{"formula": "otherwise clean Ge(001) surface in its 2×1 reconstruction under +1.5% in-plane strain", "case": "reaction Cl* + H* → HCl(g) (recombinative desorption) at the two atoms of one dimer (Ge-Cl and Ge-H), surface supercell of 2.64 nm²", "xc": "transition-state theory on rev-vdW-DF2//r2SCAN+rVV10", "remark": "r2SCAN+rVV10 missed its lab check on barriers; the products lie above the transition state", "decadic logarithm of the kinetic constant for passing over the barrier, k in s⁻¹, at 300 °C": 1.5, "decadic logarithm of the kinetic constant for passing over the barrier, k in s⁻¹, at 400 °C": 3.2, "decadic logarithm of the kinetic constant for passing over the barrier, k in s⁻¹, at 500 °C": 4.5}
{"formula": "hydroxylated β-Ga2O3(010), with 5.8 terminal OH and 5.8 bridging OH per nm²", "case": "etch step *Ga + *OH + HF(g) → *Ga-F + H2O(g) (HF turning OH into H2O), in-plane cell area of 1.37 nm²", "xc": "transition-state theory on HSE06-D3(BJ)//r2SCAN+rVV10", "remark": "not checked against measurements; the products lie above the transition state", "log₁₀[k(25 °C)/s⁻¹] for reaction from the adsorbed complex": 9.0, "log₁₀[k(250 °C)/s⁻¹] for reaction from the adsorbed complex": 10.7, "log₁₀[k(600 °C)/s⁻¹] for reaction from the adsorbed complex": 11.6}
{"formula": "clean Si(001)-(2×1) surface", "case": "reaction SiH3CH3(g) → SiH2CH3* + H* (dissociative adsorption) at facing atoms of two dimer rows (bare Si and bare Si), surface supercell of 2.36 nm²", "xc": "transition-state theory on rev-vdW-DF2//r2SCAN+rVV10", "remark": "r2SCAN+rVV10 missed its lab check on barriers; a lower path may exist; a state with two lone dangling bonds may have a lower, spin-polarized form", "lg(k/s⁻¹), adsorbed state → TS, at 800 °C": 11.8, "lg(k/s⁻¹), adsorbed state → TS, at 1000 °C": 11.9}
{"formula": "α-phase Al2O3(0001) surface after hydroxylation, with an areal density of bridging OH of 15.3 nm⁻²", "case": "reaction O-H* + Al(OiPr)3 → O-Al(OiPr)2* + iPrOH (first ligand exchange), surface supercell of 1.37 nm²", "xc": "transition-state theory on RPBE//r2SCAN+rVV10", "remark": "r2SCAN+rVV10 missed its lab check on barriers; the products lie above the transition state", "lg(k/s⁻¹), adsorbed state → TS, at 100 °C": 9.5, "lg(k/s⁻¹), adsorbed state → TS, at 200 °C": 10.2, "lg(k/s⁻¹), adsorbed state → TS, at 300 °C": 10.6, "lg(k/s⁻¹), adsorbed state → TS, at 400 °C": 11.0}
{"formula": "(0001)-oriented β-Si3N4 covered by OH and NH species at respective areal densities of 6.0 and 6.0 per nm²", "case": "etch step (*N)2(*NH)SiF + HF(g) + HF(g) → (*N)2SiF2···*NH2 + HF(g) (HF adding across the Si-N back bond (to *NH), with a second HF as the proton's relay), in-plane cell area of 1.50 nm²", "xc": "transition-state theory on HSE06-D3(BJ)//r2SCAN+rVV10 with a CCSD(T) cluster correction", "remark": "r2SCAN+rVV10 missed its lab check on barriers; a higher saddle may lie on the way; the products lie above the transition state; the surface is metastable, as it has a lower form", "log₁₀[k(25 °C)/s⁻¹] for reaction from the adsorbed complex": -4.5, "log₁₀[k(250 °C)/s⁻¹] for reaction from the adsorbed complex": 2.3, "log₁₀[k(600 °C)/s⁻¹] for reaction from the adsorbed complex": 5.9}
{"formula": "clean Si0.5Ge0.5(001)-2×1, strained to the lattice of Si (−2.0%)", "case": "reaction SiH3CH3(g) → SiH2CH3* + H* (dissociative adsorption; SiH2CH3 goes to the Si atom and H to the Ge atom) at the two atoms of one dimer (bare Si and bare Ge), 2.36 nm² cell", "xc": "transition-state theory on rev-vdW-DF2//r2SCAN+rVV10", "remark": "r2SCAN+rVV10 missed its lab check on barriers; one random arrangement of the alloy", "lg(k/s⁻¹), adsorbed state → TS, at 800 °C": 9.5, "lg(k/s⁻¹), adsorbed state → TS, at 1000 °C": 9.9}
{"formula": "bare Rh(111) facet", "case": "reaction O2 → O* + O* (dissociative adsorption), surface supercell of 0.99 nm²", "xc": "transition-state theory on RPBE//r2SCAN+rVV10", "remark": "r2SCAN+rVV10 missed its lab check on barriers; its electronic state is in doubt; r2SCAN+rVV10's magnetism here may be an artefact", "lg(k/s⁻¹), adsorbed state → TS, at 100 °C": 11.8}
{"formula": "W(110) with 3.5 Cl/nm² on the terrace", "case": "etch step *WCl4 + *Cl → WCl5(g) (the W is an adatom, and takes Cl from the terrace), cell area 1.13 nm²", "xc": "transition-state theory on RPBE//r2SCAN+rVV10", "remark": "not checked against measurements; the products lie above the transition state", "log10 k_forward (s⁻¹) from the initial state, 25 °C": -2.1, "log10 k_forward (s⁻¹) from the initial state, 250 °C": 4.2, "log10 k_forward (s⁻¹) from the initial state, 600 °C": 7.5}